1. Ni₂PdSe₄ [Fd3̄m]: DFT-r2SCAN EFG asymmetry parameter η at the Se site 0.00
2. Cu₂Pd₃Sr [P6/mmm]: DFT-r2SCAN colour parameter L* 81, CIE 1976 a* coordinate 1, color parameter b* 1, chroma (C*_ab) 2
3. Al₄₅V₇ [C2/m]: DFT-r2SCAN E_f -0.2 eV per atom
4. In₂MgTi [P4/mmm]: DFT-r2SCAN cell volume per atom 21 Å^3/atom
5. C₂₀H₁₄I₂N₄O₂ [P1̄]: r2SCAN+rVV10 shifted to the HSE06 gap calculated excess of the optical onset over the energy gap 0.28 eV, direct absorption onset at α = 10 μm⁻¹ 3.50 eV, linear absorption coefficient (direct transitions, 589 nm) 0.00 per μm, photovoltaic efficiency limit of a 0.5 μm film from direct optical transitions 1.6 %
6. Ag₂Br₇Cs₂Tl [I4/mmm]: r2SCAN+rVV10 V_zz at the Cs nucleus -0.38 ×10²¹ V/m², EFG asymmetry parameter η at the Cs site 0.00, abs(C_Q) for Cs 0.031 MHz, max. NQR freq. (Cs) 0.007 MHz, V_zz at the Tl nucleus -1.03 ×10²¹ V/m², EFG asymmetry parameter η at the Tl site 0.00
7. K₂NaO₁₂Pu₃ [R3̄m]: r2SCAN+U nearest-neighbour Pu–O distance 1.79 Å, nearest-neighbour K–O distance 2.71 Å, nearest-neighbour Na–O distance 2.86 Å
8. La₄SiZn₃ [P4/mmm]: DFT-r2SCAN B_0 50 GPa
9. ZnCo3F8 [C222]: r2SCAN+U magnetic moment 0.2 Bohr magnetons per atom
10. CdF₇NaZn₂ [Imma]: r2SCAN shifted to the HSE06 gap direct absorption onset at α = 1 μm⁻¹ 6.57 eV, calculated excess of the optical onset over the energy gap 1.47 eV, direct absorption onset at α = 10 μm⁻¹ 7.28 eV, linear absorption coefficient (direct transitions, 589 nm) 0.00 per μm, photovoltaic efficiency limit of a 0.5 μm film from direct optical transitions 0.0 %
11. AuNb₂Sn [I4/mmm]: DFT-r2SCAN colour parameter L* 77, CIE 1976 a* coordinate 0.00, color parameter b* 0.00, chroma (C*_ab) 0.00
12. KTl2TiCl6 [P-1]: r2SCAN+U+rVV10 VB effective density of states at 300 K 2.1e+20 per cm³, energy separation to the next valence band of the same spin 1.44 eV, energy spacing ΔE between the α- and β-spin valence-band tops 1.44 eV
13. LaRhCuGe2 [I-4m2]: DFT-r2SCAN nearest-neighbour Cu–Ge distance 2.47 Å, nearest-neighbour Rh–Ge distance 2.47 Å, nearest-neighbour La–Ge distance 3.28 Å
14. CuPtSbSe₃ [P2₁2₁2₁]: DFT-r2SCAN energy above the hull (EAH) 20 meV atom⁻¹, cohesive energy (E_coh) 3.62 eV per atom, D_calc 7.64 g/cm3, spin-orbit-corrected formation energy per atom -0.324 eV per atom
15. P₂ScSe₆ [R3]: DFT-HSE06 calculated bandgap E_g for a single spin orientation 2.63 eV
16. C₄H₆N₄O [P2₁/c]: r2SCAN+rVV10 2p orbital population per N atom (occupied states) 3.9, VBM-referenced center of mass of the occupied N 2p partial DOS -5.36 eV
17. Ge₂NdPt [Immm]: DFT-r2SCAN colour parameter L* 75, CIE 1976 a* coordinate -1, color parameter b* 0.00, chroma (C*_ab) 1
18. Ba₂ScSe₅Zn [Cmc2₁]: r2SCAN+rVV10 modulus of rigidity (G) 16.9 GPa, E 44.6 GPa, Poisson's ratio 0.32, D_calc 5.23 g/cm3, hydrostatic bulk modulus 40.4 GPa, universal elastic anisotropy (A_U) 1.1
19. RaFeOsO6 [P312]: r2SCAN+U average atomic basin volume of radium from Bader analysis 29.5 Å3, average atomic basin volume of iron from Bader analysis 7.7 Å3, average atomic basin volume of osmium from Bader analysis 9.8 Å3, average atomic basin volume of oxygen from Bader analysis 15.2 Å3
20. PdSn₂Yb [Cmcm]: DFT-r2SCAN average atomic basin volume of ytterbium from Bader analysis 17.5 Å3, average atomic basin volume of palladium from Bader analysis 22.1 Å3, average atomic basin volume of tin from Bader analysis 25.6 Å3
21. CaLaGaGe [Amm2]: DFT-r2SCAN mean interband ε″ (800–2500 nm) 18
22. BaSr2CrO5 [I4/mcm]: r2SCAN+U energy separation to the next valence band of the same spin 0.00 eV
23. FeZr₄ [I4/m]: DFT-r2SCAN average atomic basin volume of zirconium from Bader analysis 20.4 Å3, average atomic basin volume of iron from Bader analysis 21.0 Å3
24. Co2(PO4)(OH) [Pnnm]: r2SCAN+U energy separation to the next valence band of the same spin 0.23 eV